Computed values

FeTlO2 in I-42d | r²SCAN | density: 7.40 g/cm³ | atomisation energy per atom: 4.43 eV/atom
bismuth thiobromide (BiSBr) in P4/nmm | r2SCAN+rVV10 | mh* along the heaviest direction: 7.03 mₑ | splitting between the top two valence bands at the VBM: 0.19 eV | minimum energy separation to the next conduction band for states near the CBM: 0.05 eV | minimum splitting between the top two valence bands near the VBM: 0.00 eV | larger of the average electron and hole effective masses: 0.25 mₑ
MoO2S in Amm2 | r2SCAN+D4 | density: 3.85 g/cm³
ScTeCl in Pmmn | HSE | calculated direct gap Eg^dir: 1.39 eV